Calculated properties

amorphous In-Ga-Zn oxide (In:Ga:Zn = 2:2:1), O atom (of a hydroxyl; neighbours In at 2.12 Å (which has 6 O), In at 2.25 Å (4 O), In at 2.43 Å (6 O); H at 0.969 Å; 0.97 Å from the defect) at interstitial H (charge -1; as a hydroxyl; nearest metals Ga at 2.7 Å, In at 2.7 Å, In at 2.8 Å, In at 2.9 Å and In at 3.1 Å) / HSE06 ΔSCF on r2SCAN geometries (remark: a learned potential made the glass; metals trap two of the electrons, and in HSE06 such forms are almost never as stable as charge +1; without the cell's charged background, about 0.2 eV higher per unit of positive charge) / core-level O 1s binding-energy shift (relative to its element's mean in the defect-free film) 0.69 eV
near-interfacial V_O in an amorphous SiO2/InGaZnO4 bilayer, both layers amorphous, d = 5.4 Å from interface 1 into a-InGaZnO4, first shell 2 Ga / 1 In / 1 Zn, EF = EV (a-InGaZnO4), μ ref. O2 molecule / HSE06 (remark: one site in one model; not checked against measurements) / formation energy (charge 0) 4.11 eV
reaction cyclo[C(C(C)(CH2))CHCC(C)CHCH]* → CH2C(C)C(CHC)CHCHCC* on Ru(10-11) / rev-vdW-DF2 (remark: not checked against measurements) / reaction energy (each species adsorbed separately) -0.21 eV
decomposition of adsorbed RhCl(CO)2 to adsorbed RhCl(CO) and adsorbed CO on Rh(111) with 6.0 preadsorbed O atoms per nm², supercell area of 1.01 nm² / harmonic transition-state theory on rev-vdW-DF2 (remark: this method missed its lab check on clean surfaces' barriers; the barrier may be too high, as the path starts above the reactants' lowest state; may be too fast, as any rise to the separated fragments isn't counted) / log10 of the forward rate constant in s⁻¹ (200 °C) 9.8 / log10 of the forward rate constant in s⁻¹ (300 °C) 10.3 / log10 of the forward rate constant in s⁻¹ (400 °C) 10.6 / log10 of the reaction probability per collision from the gas (300 °C, if the layer doesn't block it) 0.0
Si(001)-(2×1) surface terminated with hydrogen except at the reaction site, band of the wag of BH2 bonded to Ge and Si (mixed with the bend of SiH bonded to B and two Si; the higher in wavenumber of 2 such; one mode per cell) at the reacting site after the step BH3(g) → BH2* + H* (at the two atoms of one dimer (bare Si and bare Ge)), 2.4 nm² surface cell / rev-vdW-DF2 (remark: not checked against measurements; the product may have lower forms) / infrared intensity (per cell, field normal to the surface) 2.9 km/mol
[BiF3(H2O)4] species in an aqueous medium, capped trigonal prismatic, singlet / B3LYP-D4/C-PCM with 12 explicit outer waters / mean bond length from Bi to F 2.243 Å / mean bond length from Bi to water 2.625 Å / number of hydrogen bonds donated to the outer waters 8 / number of hydrogen bonds accepted from the outer waters 8
amorphous MoO3 with 4.1 OH per nm² (a model of molybdenum's native oxide), reaction [C4H9O3P]H* + HfCl4 → [C4H9O3P]HfCl3* + HCl at a full inhibitor layer of butylphosphonic acid (bound by BuPO3H2 + OH* → PC4H10O3* + H2O; 3.4 per nm²), 1.46 nm² cell, gas at 10 Pa / transition-state theory on ωB97M-V//r2SCAN+rVV10 (remark: not checked against measurements; a structure isn't fully relaxed; from a constrained structure, not a true saddle; one patch of a glass that a learned potential made; with estimated vibrations) / Arrhenius activation energy of the reaction from the adsorbed state (250 °C) 0.52 eV / log10 of the rate constant of the reaction from the adsorbed state in s⁻¹ (250 °C) 8.1
clean Mo(110), ordered monolayer of the phosphonic acid C6H7O3P (R-PO(OH)2 → RPO3* + H2, R = phenyl), 3.58 molecules/nm², 1 per cell / r2SCAN+rVV10 on rev-vdW-DF2 geometries (remark: this kind of calculation missed its lab check; such changes were mostly too negative) / change in work function on coating -2.10 eV
dissociative electron capture by gaseous C3F6 to give CF3CCF2⁻ and atomic fluorine, parent molecule: hexafluoropropene / CCSD(T)//ωB97X-D3(BJ) (remark: not checked against measurements) / thermochemical threshold energy at 0 K 2.08 eV
gas-phase ion-pair formation e⁻ + BH(OMe) → BH⁻ + OCH3⁺ (rearranged) + e⁻ / ωB97M-V//ωB97X-D3(BJ) (remark: not checked against measurements) / thermochemical threshold energy at 0 K 12.03 eV
SiClOC(CH3)(CHC(CH3)(O))* → SiOC(CH3)(CHC(CH3)(O))* + Cl* on Ni/Si-terminated NiSi(111) / r2SCAN+rVV10//rev-vdW-DF2 (remark: the same calculation in rev-vdW-DF2 missed its lab check) / activation barrier from the adsorbed reactant 0.70 eV
HfSiO4 (space group I41/amd, #141), silicon-on-hafnium antisite defect, charge -1, spin 1/2, about C1 symmetry, nucleus: O with 1 Si at 1.61 Å and 1 Hf at 2.02 Å, 2.52 Å from the atom with the most spin / r2SCAN on HSE06 geometries / quadrupole coupling eQVzz/h of ¹⁷O -3.16 MHz / net spin on the atom (in its Voronoi cell) 0.034 electrons
Si–O bond cleavage in Si(OH)3-OSi(OH)F2 (a cluster model of SiO2) by F⁻ in aqueous solution, associative pathway, 3 additional explicit waters, etchant concentration 1 mol/L / r2SCAN-D4/SMD//B3LYP-D4 (remark: this method missed its lab check; the change with temperature is unreliable) / log10 of the Eyring rate per bond in s⁻¹ (80 °C, 1 mol/L of etchant) 6.6
atomic I adsorbate on the Si termination of IrSi(011) (b < a < c) / rev-vdW-DF2 (remark: this method missed its lab check on binding energies) / harmonic free energy of adsorption at 10 Pa (200 °C) -1.57 eV / harmonic free energy of adsorption at 10 Pa (300 °C) -1.36 eV / harmonic free energy of adsorption at 10 Pa (400 °C) -1.16 eV
NbSi2 (space group P6422, #181), (10-12) face, outer planes as cut: Si2/Si/NbSi/Nb at depths of 0.0/0.5/0.9/1.3 Å / rev-vdW-DF2 (remark: not checked against measurements) / work function 4.96 eV [experiment: NbSi2 (P6222): work function 4.18 eV (298 K)]
free-standing 2H-WS2 monolayer containing Mn_W beside V_S / dielectric-dependent range-separated hybrid r2SCAN / most stable charge with Fermi level in mid gap 0.00 e / highest stable charge 1 e / lowest stable charge -1 e
gas-phase reaction GaH2(SH) → GaH + H2S / transition-state theory on ωB97M(2)//PBE0-D3(BJ) (remark: not checked against measurements) / log10 of the high-pressure rate constant in s⁻¹ (200 °C) -13.4 / log10 of the high-pressure rate constant in s⁻¹ (300 °C) -8.6 / log10 of the high-pressure rate constant in s⁻¹ (400 °C) -5.2
α-quartz SiO2 (space group P3221), Hf on Si's site next to P on Si's site, charge +1, C1 symmetry, atom: the defect's P, with 4 O as neighbours / HSE06 at r2SCAN's lattice / single-atom (Einstein) wavenumber (stiffest axis, with all other atoms held) 803 cm-1
InGaZnO4 in the amorphous phase, O atom (bonded to 1 In, 1 Ga and 1 Zn; 3.74 Å from the defect) at an O vacancy holding one H (charge -1; as H on metal; the missing O was bonded to 2 In and 1 Ga; nearest metals Ga at 2.1 Å, Ga at 2.3 Å, In at 2.6 Å, In at 2.8 Å and In at 3.5 Å) / r²SCAN (remark: such values missed their lab check; a learned potential made the glass; it may ionize in a larger cell; metals trap two of the electrons, and in HSE06 such forms are almost never as stable as charge +1) / quadrupole coupling C_Q of ¹⁷O 4.52 MHz / field-gradient asymmetry η 0.29
In (space group I4/mmm, #139), cleavage along the (001) plane, body-centred tetragonal structure, cut between atomic planes 2.52 Å apart / PBEsol on rescaled r2SCAN geometries (remark: not checked against measurements; in r2SCAN the structure is unstable, or nearly so, even before it's strained) / relaxed work of separation (both faces together, in the 1×1 cell) 0.913 J/m² / rigid work of separation (both faces together, unrelaxed) 0.910 J/m² / peak traction (in rigid separation, estimated at r2SCAN's peak opening) 5.15 GPa
amorphous TiO2 surface bearing 4.1 OH groups per nm², reaction C6H11O* + H2O → C6H12O + OH* at a full inhibitor layer of 3-hexyne (bound by hexyne + H* → C6H11*; 2.7 per nm²), surface cell area 1.46 nm² / r2SCAN+rVV10 (remark: one patch of a glass that a learned potential made) / H-O distance at the transition state (a bond that the reaction forms) 1.16 Å / O-Ti distance at the transition state (a bond that the reaction forms) 2.03 Å / O-H distance at the transition state (a bond that the reaction breaks) 1.25 Å / O-Ti distance at the transition state (a bond that the reaction breaks) 2.10 Å / lower bound on the transition state's imaginary frequency 768 cm-1 / zero-point correction to the transition-state energy (relative to the separated reactants) 0.01 eV
wurtzite GaN (space group P63mc), vacancy of Ga next to interstitial H, charge +1, spin 3/2, about Cs symmetry, nucleus: Ga with 4 N at 1.93 to 1.95 Å, 1.95 Å from the atom with the most spin, mean of 2 alike / HSE06 (remark: a state with opposed spins is lower; the ground state is unsure; the isotropic part lacks core polarization) / isotropic ⁶⁹Ga hyperfine coupling a -32.5 MHz / axial ⁶⁹Ga hyperfine coupling b (A∥ = a + 2b) 1.03 MHz
the gas-phase dissociative electron attachment e⁻ + Nb(NtBu)(NEt2)3 → Nb(NEt2)3⁻ + NtBu / ωB97M-V//ωB97X-D3(BJ) (remark: not checked against measurements; the double hybrid and the other functionals disagree) / thermochemical threshold energy at 0 K 5.28 eV
gas-phase reaction Sc(N(CH3)2)3 → ScH(N(CH3)2)2 + CH3NCH2 / r2SCAN+rVV10//PBE0-D3(BJ) (remark: the same calculation in ωB97M-V missed its lab check on main-group barriers; the saddle lies below the separated products) / activation enthalpy at 298 K (one step) 104.0 kJ/mol
the gas-phase reaction CrCl2 → CrCl + Cl / a collision-limit estimate on PBE0-D3(BJ) (remark: not checked against measurements) / log10 of an upper bound on the high-pressure rate constant in s⁻¹ (200 °C) -24.5 / log10 of an upper bound on the high-pressure rate constant in s⁻¹ (300 °C) -17.5 / log10 of an upper bound on the high-pressure rate constant in s⁻¹ (400 °C) -12.5
Al(N(CH3)2)I adsorbed on Al-terminated θ-CuAl2(001) / r2SCAN+rVV10//rev-vdW-DF2 (remark: the same calculation in rev-vdW-DF2 missed its lab check) / formation energy (against Al(s), CH4(g), NH3(g), HI(g) and H2(g)) -1.05 eV
monoclinic As2Se3 (space group P21/c, #14), arsenic-site antimony, occupying the 4e lattice site, which has 3 selenium nearest neighbours at 2.43 Å on average, with atoms exchanged with the pure elemental phases / r2SCAN+rVV10 with HSE06 band edges (remark: not checked against measurements) / formation energy with Fermi level in mid gap -0.27 eV / most stable charge with Fermi level in mid gap 0.00 e
the aqueous cleavage of the Ge-O bond of GeF3-OSiH3 (a cluster model of SiGe's oxide) by F⁻, 3 further explicit waters, etchant at 1 mol/L, associative path / ωB97M-V/SMD//B3LYP-D4 (remark: this method missed its lab check) / Gibbs energy barrier at 25 °C (largest rise from the reactants or any minimum reached first) 41.2 kJ/mol / log10 of the Eyring rate per bond in s⁻¹ (25 °C, 1 mol/L of etchant) 5.6
*SiF(CH3)3 → *Si(CH3)3 + *F over W(110) / rev-vdW-DF2 (remark: not checked against measurements) / reaction energy (each species adsorbed separately) -0.49 eV
CH(ads) on IrAl(110) with Al/Ir termination / rev-vdW-DF2 / shortest bond from adsorbate C to surface Ir 1.97 Å / C-H bond length within the adsorbate 1.10 Å
Fe (space group Im-3m), interstitial N, ferromagnetic, most stable site, N next to 6 Fe, N taken from NH3 with release of H2 / PBEsol on rescaled RPBE geometries (remark: the same calculation in RPBE missed its lab check on heats of solution) / solution energy (without zero-point energy) 1.21 eV / solution energy (with zero-point energy from RPBE) 0.79 eV
single Co atom on freestanding h-BN monolayer with a 21.8° tilt grain boundary of pentagon-heptagon (5-7) pairs containing N-N bonds, deposited from above, final relaxed position / r2SCAN+rVV10 (remark: this method missed its lab check) / height above the sheet's mid-plane 1.82 Å